Computed values

Crystal	Symmetry	Case	Functional	Remark	Result
NbVO₅	Pnma, orthorhombic	-	r²SCAN, harmonic	-	min. optical phonon freq. at Γ (DFT-r2SCAN, neg. if imag.) -39 cm⁻¹; ω_max(Γ) (r2SCAN, no LO-TO splitting) 1046 cm⁻¹; DFT (r2SCAN) frequency of the lowest-lying period-doubling lattice mode (imaginary taken as negative) -35 cm⁻¹; largest imaginary phonon frequency (r2SCAN, given as negative, 0 if none) -39 cm⁻¹; ω_max (r2SCAN) 1049 cm⁻¹
BaMgC	P4/nmm	-	r2SCAN	the magnetic order is undecided	net spin moment 0.18 Bohr magnetons per atom
Zn2Be8Se7S3	P1	-	r²SCAN+rVV10	no self-trapped carrier was found	energy gain upon hole self-trapping 0.00 eV
Ga₃F₈	C2/c, monoclinic	-	r2SCAN	-	V/N 12.0 Å³/atom
TaI2Cl2	Immm	-	HSE06 with spin-orbit coupling	-	calculated bandgap 1.93 eV
Ni₂Mn₂Th₅N₉	Immm, orthorhombic	-	r²SCAN+rVV10	-	maximum magnetic moment on an individual atom 2.59 μ_B; energy change from FM to the most stable non-FM ordering -60 meV per magnetic atom
Lu₂VO₄(AsO₄)	I-4m2, tetragonal	-	r²SCAN+rVV10	-	net spin moment 0.00 Bohr magnetons per atom
Li₁₈Be₈O₁₇	C2, monoclinic	-	r2SCAN	-	formation energy from the elements -2.33 eV/atom
Na₂Ba₉Sn₃O₄(041) surface	Cmmm, orthorhombic	-	r²SCAN+rVV10	-	vacuum work function 2.37 eV
monoclinic BaBiO₃	C2/m, monoclinic	-	r²SCAN+rVV10	-	calculated bandgap 0.28 eV
VRh4Cu3	C2/m	(100) surface	r2SCAN	-	vacuum work function 4.89 eV
La₂Cu₂Ge₃	Cmcm, orthorhombic	-	r2SCAN	-	K_0 89 GPa